Calculated properties

CaCuBN (P4/nmm, #129), Pb atom occupying a Ca lattice site (Pb_Ca), 1/8 substitution by DFT-PBEsol => density of states within about 0.4 eV of the Fermi energy 0.263 states/eV per atom